Calculations on an O atom (bonded to 1 In, 1 Ga and 1 Zn; 3.66 Å from the defect) at an O vacancy (charge 0; the missing O was bonded to 2 In and 1 Ga; nearest metals In at 1.4 Å, Ga at 1.7 Å, In at 2.2 Å, Ga at 3.7 Å and Ga at 3.7 Å) in amorphous InGaZnO₄ with LAK on r2SCAN geometries (remark: such values missed their lab check; a learned potential made the glass) yield a ¹⁷O quadrupolar coupling constant C_Q of 5.21 MHz.
Calculations on an O atom (bonded to 2 In and 2 Zn; 2.69 Å from the defect) at an O vacancy (charge +2; the missing O was bonded to 1 In and 3 Zn; nearest metals Zn at 2.2 Å, Zn at 2.6 Å, In at 2.7 Å, Zn at 2.7 Å and Zn at 3.3 Å) in amorphous In-Ga-Zn oxide (In:Ga:Zn = 3:1:1) with DFT (r2SCAN) (remark: such values missed their lab check; a learned potential made the glass) yield a ¹⁷O quadrupolar coupling constant C_Q of 5.04 MHz and a ηQ of 0.17.
Calculations on an O atom (bonded to 3 In; 2.64 Å from the defect) at an O vacancy holding one H (charge +1; as H on metal; the missing O was bonded to 1 In and 2 Ga; nearest metals Ga at 1.8 Å, In at 2.3 Å, Ga at 2.7 Å, In at 3.6 Å and In at 3.6 Å) in non-crystalline In–Ga–Zn oxide with [In]:[Ga]:[Zn] = 4:1:1 with HSE06 on r2SCAN geometries (remark: such values missed their lab check; a learned potential made the glass) yield a ¹⁷O quadrupolar coupling constant C_Q of 5.64 MHz.
With DFT (r2SCAN), we obtain for an O atom (bonded to 4 In at 2.08 to 2.24 Å) in non-crystalline In–Ga–Zn oxide with [In]:[Ga]:[Zn] = 10:1:1 (defect-free, melt-quenched sample 4) (remark: such values missed their lab check; a learned potential made the glass) a ¹⁷O quadrupolar coupling constant C_Q of -3.35 MHz and a ηQ of 0.04.
With HSE06 on r2SCAN geometries, we obtain for an O atom (bonded to 1 In and 3 Zn; 3.84 Å from the defect) at interstitial H (charge -1; as a hydroxyl; nearest metals Zn at 2.7 Å, In at 2.7 Å, In at 2.8 Å, Zn at 2.8 Å and In at 3.0 Å) in amorphous In-Zn-O with In:Zn = 1:1 (remark: such values missed their lab check; a learned potential made the glass; it may ionize in a larger cell; metals trap two of the electrons, and in HSE06 such forms are almost never as stable as charge +1; includes a lasting rearrangement of the glass) a ¹⁷O quadrupolar coupling constant C_Q of -1.80 MHz.
With HSE06 on r2SCAN geometries, we obtain for an O atom (bonded to 2 In and 1 Ga; 3.48 Å from the defect) at interstitial H (charge +1; as a hydroxyl; nearest metals Zn at 2.4 Å, In at 2.6 Å, Ga at 2.6 Å, In at 2.8 Å and In at 3.1 Å) in non-crystalline In–Ga–Zn oxide with [In]:[Ga]:[Zn] = 5:1:3 (remark: such values missed their lab check; a learned potential made the glass) a ¹⁷O quadrupolar coupling constant C_Q of 4.73 MHz.
With DFT (r2SCAN), we obtain for an O atom (bonded to 1 In and 2 Ga; to 1 In and 3 Ga without the defect; 3.02 Å from the defect) at interstitial H (charge +1; as a hydroxyl; nearest metals Ga at 2.4 Å, Ga at 2.4 Å, Ga at 2.7 Å, Ga at 2.8 Å and Ga at 3.0 Å) in amorphous In-Ga-O with In:Ga = 1:2 (remark: such values missed their lab check; a learned potential made the glass; includes a lasting rearrangement of the glass) a ¹⁷O quadrupolar coupling constant C_Q of -2.78 MHz and a ηQ of 0.25.
Calculations on an O atom (bonded to 2 In, 1 Ga and 1 Zn; 3.42 Å from the defect) at an O vacancy holding one H (charge -1; as H on metal; the missing O was bonded to 3 Ga; nearest metals Ga at 1.4 Å, In at 2.1 Å, Zn at 2.4 Å, Ga at 3.3 Å and Ga at 3.4 Å) in non-crystalline In–Ga–Zn oxide with [In]:[Ga]:[Zn] = 1:3:2 with DFT (r2SCAN) (remark: such values missed their lab check; a learned potential made the glass; metals trap two of the electrons, and in HSE06 such forms are almost never as stable as charge +1) yield a ¹⁷O quadrupolar coupling constant C_Q of -2.02 MHz and a ηQ of 0.68.